Computed values

MoSi2 (space group I4/mmm), freestanding 1.17-nm-thick (001)-oriented thin film, atomic layers: 9, termination: Si on Mo (both surfaces), as-cut outer layer spacing: 1.29 Å, adsorbate: H (ordered, top surface), coverage: 9.7 atoms/nm², temperature: 300 K, current direction: [110] by r²SCAN (remark: not checked against measurements) -> ballistic conductance divided by width (Gb/W) 5.43 G₀/nm, ballistic conductance per unit cross-sectional area 0.359 ×10¹⁵ S/m², per-area ballistic conductance ratio (G/A)/(G/A)_bulk 3.19, fraction of bulk conductivity at the same constant scattering time 2.16, ballistic conductance relative to the clean film along the same crystal direction 1.57
Mo(OH)_ads → MoO_ads + H_ads on silicon-terminated Mo5Si3(110) by rev-vdW-DF2 (remark: this method puts whole depositions too far uphill) -> surface reaction energy ΔE, each adsorbate in its own cell -0.23 eV